DFT results

[r²SCAN] (101) ZrTl2 surface in P4/mmm: surface energy = 0.9 J/m2
[r2SCAN+rVV10] Mg3Si2B14 in Pm: magnetic moment per atom = 0.0 μ_B/atom
[r²SCAN] GaAs2O6 in P63: volume per atom = 13 Å³ per atom
[r²SCAN] Li4TeO5 in P-1: crystal density = 4.30 g cm⁻³, formation energy ΔEcp relative to the most competing phases = -47 meV atom⁻¹, cohesive energy = 4.19 eV/atom
[r2SCAN+rVV10] Cs3B11CH2 in I4mm: volume per atom = 13 Å³ per atom
[r²SCAN] Mg4CdO5 in C2/m: magnetic moment per atom = 0.0 μ_B/atom
[r²SCAN] CaSc7In8Te16 in C2/m: bulk modulus B = 36 GPa
[r²SCAN] RbAlW2O8 in P-3m1: volume per atom = 17 Å³ per atom
[r²SCAN] D8m V5Si3: crystal density = 5.48 g cm⁻³, formation energy ΔEcp relative to the most competing phases = -74 meV atom⁻¹, cohesive energy = 5.28 eV/atom, DOS at EF = 0.58 per eV per atom [experiment: density 5.3 g/cm³ (D8m)]
[r²SCAN] (001) ZnAl2Ge3Te3 surface in C2/m: E_vac − EF = 5.3 eV
[r2SCAN+rVV10] Sr4ThO4N in I4/mmm: enthalpy of formation = -2.7 eV/atom
[r²SCAN] Ba3LaY8O16 in Pmn21: crystal density = 5.87 g cm⁻³, formation energy ΔEcp relative to the most competing phases = 28 meV atom⁻¹, cohesive energy = 6.74 eV/atom, DOS at EF = 0.07 per eV per atom